DFT results

Q: What does r²SCAN give for Pt3Ga in I4/mcm?
A: The plasma frequency is 3.96 eV, the rms Fermi velocity ⟨v_F²⟩^(1/2) is 4.06 ×10⁵ m/s, the resistivity–mean free path product (ρλ) is 13.4 ×10⁻¹⁶ Ω m², the smallest intraband plasma frequency is 3.67 eV, the largest principal plasma frequency is 4.10 eV and the resistivity–mean free path product along the best axis is 12.4 ×10⁻¹⁶ Ω m².

Task: estimate the r²SCAN result for SrPdCu2Si in Imm2.
Answer: plasma frequency 4.52 eV, rms Fermi velocity ⟨v_F²⟩^(1/2) 5.33 ×10⁵ m/s, resistivity–mean free path product (ρλ) 13.7 ×10⁻¹⁶ Ω m², smallest intraband plasma frequency 3.83 eV, largest principal plasma frequency 4.98 eV and resistivity–mean free path product along the best axis 11.4 ×10⁻¹⁶ Ω m²

Q: What does r²SCAN give for Ca8In2Bi in Immm?
A: The plasma frequency is 2.01 eV, the rms Fermi velocity ⟨v_F²⟩^(1/2) is 3.21 ×10⁵ m/s, the resistivity–mean free path product (ρλ) is 41.7 ×10⁻¹⁶ Ω m², the smallest intraband plasma frequency is 1.87 eV, the largest principal plasma frequency is 2.10 eV and the resistivity–mean free path product along the best axis is 39.0 ×10⁻¹⁶ Ω m².

Task: estimate the r²SCAN result for SrPd4Zn8 in I4/mmm.
Answer: plasma frequency 5.93 eV, rms Fermi velocity ⟨v_F²⟩^(1/2) 7.65 ×10⁵ m/s, resistivity–mean free path product (ρλ) 11.4 ×10⁻¹⁶ Ω m², smallest intraband plasma frequency 4.09 eV, largest principal plasma frequency 6.67 eV and resistivity–mean free path product along the best axis 9.20 ×10⁻¹⁶ Ω m²

Task: estimate the r²SCAN result for Tb5Ni2In4 in Pbam.
Answer: plasma frequency 2.82 eV, rms Fermi velocity ⟨v_F²⟩^(1/2) 3.24 ×10⁵ m/s, resistivity–mean free path product (ρλ) 22.4 ×10⁻¹⁶ Ω m², smallest intraband plasma frequency 1.79 eV, largest principal plasma frequency 3.86 eV and resistivity–mean free path product along the best axis 14.0 ×10⁻¹⁶ Ω m²

Q: What does r²SCAN give for LaNi9Si2 in I41/amd?
A: The plasma frequency is 2.70 eV, the rms Fermi velocity ⟨v_F²⟩^(1/2) is 2.58 ×10⁵ m/s, the resistivity–mean free path product (ρλ) is 19.4 ×10⁻¹⁶ Ω m², the smallest intraband plasma frequency is 2.14 eV, the largest principal plasma frequency is 3.58 eV and the resistivity–mean free path product along the best axis is 12.3 ×10⁻¹⁶ Ω m².

Q: What does r²SCAN give for LaYRhPt in Amm2?
A: The plasma frequency is 4.00 eV, the rms Fermi velocity ⟨v_F²⟩^(1/2) is 5.17 ×10⁵ m/s, the resistivity–mean free path product (ρλ) is 16.6 ×10⁻¹⁶ Ω m², the smallest intraband plasma frequency is 3.38 eV, the largest principal plasma frequency is 4.32 eV and the resistivity–mean free path product along the best axis is 13.8 ×10⁻¹⁶ Ω m².

Q: What does r²SCAN give for Ag5TeO5 in C2/m?
A: The plasma frequency is 1.86 eV, the rms Fermi velocity ⟨v_F²⟩^(1/2) is 5.20 ×10⁵ m/s, the resistivity–mean free path product (ρλ) is 75.6 ×10⁻¹⁶ Ω m², the smallest intraband plasma frequency is 0.73 eV, the largest principal plasma frequency is 2.97 eV and the resistivity–mean free path product along the best axis is 29.7 ×10⁻¹⁶ Ω m².